{"formula": "monoclinic HfO2", "sg": "P2_1/c", "case": "point defect Ta_Hf, charge -1, spin 1, about C1 symmetry, nucleus: Hf with 7 O at 2.06 to 2.25 Å, 3.39 Å from the atom with the most spin", "xc": "HSE06", "∫(ρ↑ − ρ↓) dV over the atom's Voronoi cell [electrons]": 0.015, "d contribution to the site's PAW-sphere spin magnetisation [electrons]": 0.013}
{"formula": "4H-SiC", "sg": "P6_3mc", "case": "Ti_Si–Vac_Si center, 4H polytype, charge -2, spin 1, on the hexagonal site of Si and the quasi-cubic site of Si, about Cs symmetry, nucleus: Si with 4 C at 1.83 to 1.91 Å, 1.83 Å from the atom with the most spin, mean of 2 alike, the 2nd highest in isotropic coupling's size of 3 such", "xc": "r²SCAN on HSE06 geometries", "∫(ρ↑ − ρ↓) dV over the atom's Voronoi cell [electrons]": 0.005}
{"formula": "diamond cubic Si", "sg": "Fd-3m", "case": "B on Si's site next to S on Si's site, charge 0, spin 1/2, about C3v symmetry, nucleus: Si with 4 Si at 2.35 to 2.36 Å, 5.58 Å from the atom with the most spin, mean of 3 alike", "xc": "PBEsol on HSE06 geometries", "remark": "probably depends on the cell's size", "∫(ρ↑ − ρ↓) dV over the atom's Voronoi cell [electrons]": 0.010}
{"formula": "α-quartz SiO2", "sg": "P3_221", "case": "point defect Be_Si, charge -1, spin 1/2, about C1 symmetry, nucleus: Si with 4 O at 1.61 to 1.62 Å, 4.25 Å from the atom with the most spin", "xc": "PBEsol on HSE06 geometries", "∫(ρ↑ − ρ↓) dV over the atom's Voronoi cell [electrons]": 0.001}
{"formula": "β-Si3N4", "sg": "P6_3/m", "case": "Ge_Si–O_i center, charge -1, spin 1/2, about C1 symmetry, nucleus: Si with 1 O at 1.76 Å and 4 N at 1.77 to 1.90 Å, 1.76 Å from the atom with the most spin", "xc": "DD-PBE0 on HSE06 geometries", "remark": "this charge is never the stable one", "∫(ρ↑ − ρ↓) dV over the atom's Voronoi cell [electrons]": -0.011}